DFT results

[DFT (r2SCAN)] orthorhombic Ag3N5O6 (space group Cmc2_1), (110) surface plane, Ag-terminated, with O beneath: E_surf = 0.21 J/m2